First-principles data

r2SCAN-D4/SMD//B3LYP-D4 run on aqueous cleavage of the Si-O bond of SiH(CH3)2-OSiH3 (a cluster model of a silylated oxide or low-k film) by H3PO4, 3 additional explicit water molecules, 1 M etchant, direct pathway without adduct formation (remark: this method missed its lab check) finished: Gibbs energy of the reactant complex relative to the separated reactants (25 °C) = 21.2 kJ/mol, Gibbs energy of the transition state relative to the separated reactants (Si-O forms, Si-O breaks and 2 H transfers, 25 °C) = 87.1 kJ/mol, Gibbs energy of the product complex relative to the separated reactants (25 °C) = 15.5 kJ/mol
PBE0-D3(BJ)/SMD//B3LYP-D4 run on the aqueous cleavage of the Si-N bond of SiF2-NH in the ring SiF2NH(SiH2NH)3 (a cluster model of silicon nitride) by HF with H3O⁺, 3 further explicit waters, etchant at 1 mol/L, its parts already together, associative path (remark: this method missed its lab check) finished: Gibbs energy of the reactant complex relative to the separated reactants (25 °C) = 15.2 kJ/mol, Gibbs energy of the first transition state relative to the separated reactants (Si-F forms and 2 H transfers, 25 °C) = 35.7 kJ/mol, Gibbs energy of the first intermediate relative to the separated reactants (adduct, 25 °C) = 1.6 kJ/mol, Gibbs energy of the second intermediate relative to the separated reactants (adduct, 25 °C) = -16.5 kJ/mol, Gibbs energy of the product complex relative to the separated reactants (25 °C) = -71.1 kJ/mol
PBE0-D3(BJ)/SMD//B3LYP-D4 run on the aqueous cleavage of the Ge-Si bond of GeH2(SiH3)-SiH3 (a cluster model of SiGe) by F⁻, no further explicit waters, etchant at 1 mol/L, direct path with no adduct (remark: this method missed its lab check; with so few waters the separated reactants lie too high, so the etchant seems too reactive) finished: Gibbs energy of the reactant complex relative to the separated reactants (25 °C) = 17.3 kJ/mol, Gibbs energy of the product complex relative to the separated reactants (25 °C) = 91.3 kJ/mol
PBE0-D3(BJ)/SMD//B3LYP-D4 run on HF2⁻-mediated Ga–N bond scission in the GaN model cluster Ga(NH2)2(NH3)-NHGa(NH2)2(NH3) in water, 3 added explicit waters, c(etchant) = 1 mol/L, via initial addition of the new group to the metal (remark: this method missed its lab check; includes the metal's uptake of water; the metal may hold too few waters; forms with a further bridge, which can be much lower, were left out) finished: Gibbs energy of the reactant complex relative to the separated reactants (25 °C) = -100.6 kJ/mol, Gibbs energy of the first transition state relative to the separated reactants (Ga-F forms, 25 °C) = -57.5 kJ/mol, Gibbs energy of the intermediate relative to the separated reactants (with the bond whole and a new group other than water on the metal, 25 °C) = -76.4 kJ/mol, Gibbs energy of the second transition state relative to the separated reactants (Ga-N breaks, 25 °C) = -48.2 kJ/mol, Gibbs energy of the product complex relative to the separated reactants (25 °C) = -86.0 kJ/mol
ωB97M-V/SMD//B3LYP-D4 run on the aqueous cleavage of the Si-O bond of SiF3-OAl(OH)2(H2O) (a cluster model of a silicate of Al) by HF, 3 further explicit waters, etchant at 1 mol/L, associative path (remark: this method missed its lab check; includes the metal's uptake of water; the metal may hold too few waters; forms with a further bridge, which can be much lower, were left out) finished: Gibbs energy of the reactant complex relative to the separated reactants (25 °C) = -14.4 kJ/mol, Gibbs energy of the first transition state relative to the separated reactants (Si-F forms, 25 °C) = -4.0 kJ/mol, Gibbs energy of the first intermediate relative to the separated reactants (adduct, 25 °C) = -28.9 kJ/mol, Gibbs energy of the second transition state relative to the separated reactants (H transfer, 25 °C) = -6.7 kJ/mol, Gibbs energy of the second intermediate relative to the separated reactants (adduct, 25 °C) = -10.7 kJ/mol, Gibbs energy of the third transition state relative to the separated reactants (Si-O forms, 25 °C) = 10.1 kJ/mol
ωB97M-V/C-PCM//B3LYP-D4 run on HF2⁻-mediated Si–O bond scission in the SiO2 model cluster Si(OH)3-OSi(OSiH3)3 in water, 3 extra explicit H2O, [etchant] = 1 M, associative pathway (remark: this method missed its lab check) finished: Gibbs energy of the reactant complex relative to the separated reactants (25 °C) = 6.9 kJ/mol, Gibbs energy of the first transition state relative to the separated reactants (Si-F forms and H transfer, 25 °C) = 56.0 kJ/mol, Gibbs energy of the first intermediate relative to the separated reactants (adduct, 25 °C) = 18.2 kJ/mol, Gibbs energy of the second intermediate relative to the separated reactants (adduct, 25 °C) = 32.5 kJ/mol, Gibbs energy of the third transition state relative to the separated reactants (Si-O breaks, 25 °C) = 34.8 kJ/mol, Gibbs energy of the product complex relative to the separated reactants (25 °C) = 8.5 kJ/mol
PBE0-D3(BJ)/SMD//B3LYP-D4 run on breaking of the Al-N bond in a cluster model of AlN, AlF2(H2O)-NHAl(OH)2(H2O), on reaction with H3PO4 in the aqueous phase, 3 added explicit waters, c(etchant) = 1 mol/L, via initial addition of the new group to the metal (remark: this method missed its lab check; includes the metal's uptake of water; the metal may hold too few waters; forms with a further bridge, which can be much lower, were left out) finished: Gibbs energy of the reactant complex relative to the separated reactants (25 °C) = -30.3 kJ/mol, Gibbs energy of the first transition state relative to the separated reactants (Al-O forms, 25 °C) = -5.0 kJ/mol, Gibbs energy of the intermediate relative to the separated reactants (with the bond whole and a new group other than water on the metal, 25 °C) = -44.8 kJ/mol, Gibbs energy of the product complex relative to the separated reactants (25 °C) = -101.8 kJ/mol
r2SCAN-D4/SMD//B3LYP-D4 run on the aqueous cleavage of the Si-Si bond of SiH2-Si on an edge of a ten-atom cage cut from silicon and capped with H, as on a (100) face (a cluster model of silicon) by acid hydrolysis with H3O⁺, 3 further explicit waters, etchant at 1 mol/L, direct path with no adduct (remark: this method missed its lab check; probably too high, as the hydronium must stay beside the bond) finished: Gibbs energy of the reactant complex relative to the separated reactants (25 °C) = 35.3 kJ/mol, Gibbs energy of the transition state relative to the separated reactants (Si-O forms, Si-Si breaks and 2 H transfers, 25 °C) = 166.2 kJ/mol, Gibbs energy of the product complex relative to the separated reactants (25 °C) = 11.0 kJ/mol
ωB97M-V/SMD//B3LYP-D4 run on the aqueous cleavage of the Si-H bond of SiH-H on an edge of a ten-atom cage cut from silicon and capped with H, as on a (100) face (a cluster model of silicon) by NH2O⁻, 3 further explicit waters, etchant at 1 mol/L, associative path (remark: this method missed its lab check) finished: Gibbs energy of the reactant complex relative to the separated reactants (25 °C) = 22.3 kJ/mol, Gibbs energy of the intermediate relative to the separated reactants (adduct, 25 °C) = 0.9 kJ/mol, Gibbs energy of the second transition state relative to the separated reactants (Si-H breaks and H transfer, 25 °C) = 65.5 kJ/mol, Gibbs energy of the product complex relative to the separated reactants (25 °C) = -58.2 kJ/mol
ωB97M-V/C-PCM//B3LYP-D4 run on the aqueous cleavage of the Ge-O bond of Ge(OH)3-OSiH3 (a cluster model of SiGe's oxide) by F⁻, 6 further explicit waters, etchant at 1 mol/L, associative path (remark: this method missed its lab check) finished: Gibbs energy of the reactant complex relative to the separated reactants (25 °C) = 1.6 kJ/mol, Gibbs energy of the first transition state relative to the separated reactants (Ge-F forms, 25 °C) = 20.3 kJ/mol, Gibbs energy of the intermediate relative to the separated reactants (adduct, 25 °C) = -10.1 kJ/mol, Gibbs energy of the second transition state relative to the separated reactants (Ge-O breaks, 25 °C) = 45.8 kJ/mol, Gibbs energy of the product complex relative to the separated reactants (25 °C) = 6.5 kJ/mol
r2SCAN-D4/SMD//B3LYP-D4 run on the aqueous oxidation of the Si-Ge bond of Si(GeH3)(OH)2-GeH3 (a cluster model of SiGe) by H2O2, 4 further explicit waters, etchant at 1 mol/L, multistep oxidation (remark: this method missed its lab check) finished: Gibbs energy of the reactant complex relative to the separated reactants (25 °C) = 8.3 kJ/mol, Gibbs energy of the first transition state relative to the separated reactants (Si-O forms and H transfer, 25 °C) = 52.3 kJ/mol, Gibbs energy of the intermediate relative to the separated reactants (adduct, 25 °C) = 48.7 kJ/mol, Gibbs energy of the second transition state relative to the separated reactants (Ge-O forms, Si-Ge breaks, O-O breaks and 2 H transfers, 25 °C) = 34.9 kJ/mol, Gibbs energy of the product complex relative to the separated reactants (25 °C) = -452.1 kJ/mol
PBE0-D3(BJ)/SMD//B3LYP-D4 run on aqueous oxidation of the Si-H bond of Si(OH)3-H by peracetic acid with HF, 3 extra waters included explicitly, relative to the preassociated etchant at 1 M, multistep oxidation path (remark: this method missed its lab check) finished: Gibbs energy of the reactant complex relative to the separated reactants (25 °C) = 7.6 kJ/mol, Gibbs energy of the first transition state relative to the separated reactants (Si-O forms and 2 H transfers, 25 °C) = 61.8 kJ/mol, Gibbs energy of the intermediate relative to the separated reactants (adduct, 25 °C) = 54.7 kJ/mol, Gibbs energy of the second transition state relative to the separated reactants (H-O forms, Si-H breaks and O-O breaks, 25 °C) = 80.2 kJ/mol, Gibbs energy of the product complex relative to the separated reactants (25 °C) = -458.4 kJ/mol
LC-ωPBE-D3(BJ)/SMD//B3LYP-D4 run on the aqueous cleavage of the Ti-N bond of Ti(OH)3-NHTi(OH)3 (a cluster model of the oxidised surface of a nitride of Ti) by H2PO4⁻, 3 further explicit waters, etchant at 1 mol/L, a path on which the metal first binds the new group (remark: this method missed its lab check; includes the metal's uptake of water; the metal may hold too few waters; forms with a further bridge, which can be much lower, were left out) finished: Gibbs energy of the reactant complex relative to the separated reactants (25 °C) = -36.1 kJ/mol, Gibbs energy of the first transition state relative to the separated reactants (Ti-O forms, 25 °C) = -24.1 kJ/mol, Gibbs energy of the first intermediate relative to the separated reactants (with the bond whole and a new group other than water on the metal, 25 °C) = -71.2 kJ/mol, Gibbs energy of the second transition state relative to the separated reactants (Ti-O forms, 25 °C) = -35.5 kJ/mol, Gibbs energy of the second intermediate relative to the separated reactants (with the bond whole and a new group other than water on the metal, 25 °C) = -63.4 kJ/mol, Gibbs energy of the third transition state relative to the separated reactants (Ti-N breaks, 25 °C) = -33.2 kJ/mol
ωB97M-V/C-PCM//B3LYP-D4 run on corner-site SiH-Si bond of a Si10 cluster model of H-terminated Si(111), oxidized in water by ClO⁻, microsolvated by 3 additional H2O, c(etchant) = 1 mol/L, oxidation in multiple steps (remark: this method missed its lab check) finished: Gibbs energy of the reactant complex relative to the separated reactants (25 °C) = 39.0 kJ/mol, Gibbs energy of the first transition state relative to the separated reactants (Si-O forms, 25 °C) = 42.6 kJ/mol, Gibbs energy of the intermediate relative to the separated reactants (with the bond whole, 25 °C) = 36.3 kJ/mol, Gibbs energy of the second transition state relative to the separated reactants (Si-O forms, Si-Si breaks and O-Cl breaks, 25 °C) = 58.2 kJ/mol, Gibbs energy of the product complex relative to the separated reactants (25 °C) = -423.0 kJ/mol
ωB97M-V/C-PCM//B3LYP-D4 run on aqueous oxidation of the Si-P bond of SiH2(OH)-PH2 (a cluster model of phosphorus-doped silicon) by H2O2 with HF, 3 extra waters included explicitly, relative to the preassociated etchant at 1 M, multistep oxidation path (remark: this method missed its lab check) finished: Gibbs energy of the reactant complex relative to the separated reactants (25 °C) = 21.3 kJ/mol, Gibbs energy of the first transition state relative to the separated reactants (Si-O forms and 2 H transfers, 25 °C) = 48.2 kJ/mol, Gibbs energy of the intermediate relative to the separated reactants (adduct, 25 °C) = 43.9 kJ/mol, Gibbs energy of the second transition state relative to the separated reactants (P-O forms, Si-P breaks, O-O breaks and 3 H transfers, 25 °C) = 93.6 kJ/mol, Gibbs energy of the product complex relative to the separated reactants (25 °C) = -422.0 kJ/mol
ωB97M-V/SMD//B3LYP-D4 run on aqueous reaction of HF with Si(OH)3–NHSiH3 (a molecular model of silicon nitride) to cleave the Si–N linkage, without additional explicit water molecules, etchant 1 mol L⁻¹, associative route (remark: this method missed its lab check) finished: Gibbs energy of the reactant complex relative to the separated reactants (25 °C) = 5.8 kJ/mol, Gibbs energy of the first transition state relative to the separated reactants (Si-F forms and H transfer, 25 °C) = 50.2 kJ/mol, Gibbs energy of the intermediate relative to the separated reactants (adduct, 25 °C) = -41.3 kJ/mol, Gibbs energy of the second transition state relative to the separated reactants (Si-N breaks, 25 °C) = -30.8 kJ/mol, Gibbs energy of the product complex relative to the separated reactants (25 °C) = -57.2 kJ/mol
ωB97M-V/C-PCM//B3LYP-D4 run on reaction of Si(OH)2F-OH with the H2PO4⁻ ion in water that breaks the Si-O bond, 3 extra explicit H2O, [etchant] = 1 M, associative pathway (remark: this method missed its lab check) finished: Gibbs energy of the reactant complex relative to the separated reactants (25 °C) = -10.6 kJ/mol, Gibbs energy of the first transition state relative to the separated reactants (Si-O forms, 25 °C) = 11.9 kJ/mol, Gibbs energy of the intermediate relative to the separated reactants (adduct, 25 °C) = -2.1 kJ/mol, Gibbs energy of the second transition state relative to the separated reactants (Si-O breaks and H transfer, 25 °C) = 23.5 kJ/mol, Gibbs energy of the product complex relative to the separated reactants (25 °C) = -9.0 kJ/mol
LC-ωPBE-D3(BJ)/SMD//B3LYP-D4 run on aqueous-phase H2O2/NH3 oxidation of the Si–Si bond in a Si(SiH3)3-SiH3 cluster representing silicon, 3 extra waters included explicitly, relative to the preassociated etchant at 1 M, multistep oxidation path (remark: this method missed its lab check) finished: Gibbs energy of the reactant complex relative to the separated reactants (25 °C) = 26.7 kJ/mol, Gibbs energy of the intermediate relative to the separated reactants (with the bond whole, 25 °C) = 57.7 kJ/mol, Gibbs energy of the second transition state relative to the separated reactants (Si-O forms, Si-Si breaks and O-O breaks, 25 °C) = 98.8 kJ/mol, Gibbs energy of the product complex relative to the separated reactants (25 °C) = -431.6 kJ/mol
r2SCAN-D4/SMD//B3LYP-D4 run on the aqueous cleavage of the Si-C bond of Si(OH)2F-CH3 (a cluster model of a low-k organosilicate) by water (helped by NH3), 3 further explicit waters, etchant at 1 mol/L, associative path (remark: this method missed its lab check) finished: Gibbs energy of the reactant complex relative to the separated reactants (25 °C) = 4.3 kJ/mol, Gibbs energy of the first transition state relative to the separated reactants (Si-O forms and H transfer, 25 °C) = 42.3 kJ/mol, Gibbs energy of the intermediate relative to the separated reactants (adduct, 25 °C) = 27.6 kJ/mol, Gibbs energy of the second transition state relative to the separated reactants (Si-C breaks and H transfer, 25 °C) = 136.5 kJ/mol, Gibbs energy of the product complex relative to the separated reactants (25 °C) = -89.1 kJ/mol
ωB97M-V/SMD//B3LYP-D4 run on aqueous Si–Si hydrolysis of the silicon model cluster Si(SiH3)(OH)2–SiH3, microsolvated with 1 extra H2O, in neat H2O, associative (via adduct) (remark: this method missed its lab check) finished: Gibbs energy of the reactant complex relative to the separated reactants (25 °C) = 12.8 kJ/mol, Gibbs energy of the first transition state relative to the separated reactants (Si-O forms and 2 H transfers, 25 °C) = 111.6 kJ/mol, Gibbs energy of the intermediate relative to the separated reactants (adduct, 25 °C) = 97.6 kJ/mol, Gibbs energy of the second transition state relative to the separated reactants (Si-Si breaks and H transfer, 25 °C) = 111.5 kJ/mol, Gibbs energy of the product complex relative to the separated reactants (25 °C) = -97.5 kJ/mol
r2SCAN-D4/SMD//B3LYP-D4 run on wet-etch step in which aqueous OH⁻ and N(CH3)4⁺ together break the Si-Ge bond of the SiGe model SiH(GeH3)(OH)-GeH3, 3 additional explicit water molecules, 1 M preassociated etchant, associative pathway (remark: this method missed its lab check) finished: Gibbs energy of the reactant complex relative to the separated reactants (25 °C) = -22.2 kJ/mol, Gibbs energy of the first transition state relative to the separated reactants (Si-O forms, 25 °C) = 35.1 kJ/mol, Gibbs energy of the first intermediate relative to the separated reactants (adduct, 25 °C) = 0.5 kJ/mol, Gibbs energy of the second intermediate relative to the separated reactants (with the bond broken and a new group on the center, 25 °C) = -30.7 kJ/mol, Gibbs energy of the third transition state relative to the separated reactants (H transfer, 25 °C) = -30.1 kJ/mol, Gibbs energy of the product complex relative to the separated reactants (25 °C) = -87.9 kJ/mol
r2SCAN-D4/SMD//B3LYP-D4 run on the aqueous oxidation of the Si-Si bond of Si(OH)3-SiH2SiH3 (a cluster model of silicon) by peracetic acid, 3 further explicit waters, etchant at 1 mol/L, multistep oxidation (remark: this method missed its lab check) finished: Gibbs energy of the reactant complex relative to the separated reactants (25 °C) = 11.2 kJ/mol, Gibbs energy of the first transition state relative to the separated reactants (Si-O forms and H transfer, 25 °C) = 55.7 kJ/mol, Gibbs energy of the intermediate relative to the separated reactants (adduct, 25 °C) = 40.6 kJ/mol, Gibbs energy of the second transition state relative to the separated reactants (Si-O forms, Si-Si breaks and O-O breaks, 25 °C) = 32.4 kJ/mol, Gibbs energy of the product complex relative to the separated reactants (25 °C) = -515.6 kJ/mol
ωB97M-V/C-PCM//B3LYP-D4 run on breaking of the Ti-O bond in a cluster model of TiO2, Ti(OH)F2-OTi(OH)3, on reaction with H3PO4 in the aqueous phase, 3 added explicit waters, c(etchant) = 1 mol/L, via initial addition of the new group to the metal (remark: this method missed its lab check; includes the metal's uptake of water; the metal may hold too few waters; forms with a further bridge, which can be much lower, were left out) finished: Gibbs energy of the reactant complex relative to the separated reactants (25 °C) = -41.6 kJ/mol, Gibbs energy of the first transition state relative to the separated reactants (Ti-O forms, 25 °C) = -29.1 kJ/mol, Gibbs energy of the first intermediate relative to the separated reactants (with the bond whole and a new group other than water on the metal, 25 °C) = -77.8 kJ/mol, Gibbs energy of the second transition state relative to the separated reactants (Ti-O forms, 25 °C) = -46.0 kJ/mol, Gibbs energy of the second intermediate relative to the separated reactants (with the bond whole and a new group other than water on the metal, 25 °C) = -63.7 kJ/mol, Gibbs energy of the third transition state relative to the separated reactants (2 H transfers, 25 °C) = -4.2 kJ/mol
r2SCAN-D4/SMD//B3LYP-D4 run on Si–Si bond oxidation in SiH2(SiH3)-SiH3 (Si cluster model) by aqueous HO2⁻, +1 explicit H2O, [etchant] = 1 M, multi-step oxidation mechanism (remark: this method missed its lab check; with so few waters the separated reactants lie too high, so the etchant seems too reactive) finished: Gibbs energy of the reactant complex relative to the separated reactants (25 °C) = 22.5 kJ/mol, Gibbs energy of the first transition state relative to the separated reactants (Si-O forms, 25 °C) = 25.1 kJ/mol, Gibbs energy of the intermediate relative to the separated reactants (with the bond whole, 25 °C) = 3.7 kJ/mol, Gibbs energy of the second transition state relative to the separated reactants (Si-O forms, Si-Si breaks and O-O breaks, 25 °C) = 2.0 kJ/mol, Gibbs energy of the product complex relative to the separated reactants (25 °C) = -493.7 kJ/mol